First-principles data

When an O atom (of a hydroxyl; neighbours Zn at 2.08 Å (which has 4 O), Ga at 2.13 Å (5 O), In at 2.18 Å (5 O); H at 0.974 Å; 0.97 Å from the defect) at interstitial H (charge +1; as a hydroxyl; nearest metals Zn at 2.5 Å, Ga at 2.5 Å, In at 2.6 Å, In at 3.4 Å and In at 3.4 Å) in amorphous InGaZnO4 is calculated with LAK ΔSCF on r2SCAN geometries (remark: a learned potential made the glass; without the cell's charged background, about 0.2 eV higher per unit of positive charge), the core-level O 1s binding-energy shift (relative to its element's mean in the defect-free film) is 1.63 eV.

When the reaction [C2H3O2]* + Hf(NMe2)4 → NMe2* + [C2H3O2]Hf(NMe2)3 (Hf(NMe2)4 = tetrakis(dimethylamido)hafnium) at a full inhibitor layer of acetic acid (bound by AcOH + OH* → C2H3O2* + H2O; 0.7 per nm²) on methylated amorphous SiO2 (a model of SiOCH), with 2.8 Si-CH3 and 1.4 OH per nm² (1.45 nm² cell, gas at 10 Pa) is calculated with transition-state theory on rev-vdW-DF2//r2SCAN+rVV10 (remark: not checked against measurements; a higher saddle may lie on the way; an unconfirmed saddle; one patch of a glass that a learned potential made; the by-product is still bonded; the slab may have a lower form; with estimated vibrations), the log10 of the net rate per site in s⁻¹, ignoring competing reactions (150 °C) is -12.3, the log10 of the net rate per site in s⁻¹, ignoring competing reactions (250 °C) is -11.0 and the log10 of the net rate per site in s⁻¹, ignoring competing reactions (350 °C) is -10.1.

When Ta at the Σ13 (31-40)[0001] symmetric tilt grain boundary in hcp Ru (one solute atom per 0.83 nm²) is calculated with DFT (PBEsol) (remark: only its sign in r2SCAN was checked against measurements), the Rice-Wang change in the work of separation per solute atom (negative if embrittling) (solute left where the cleavage finds it) is 0.52 eV.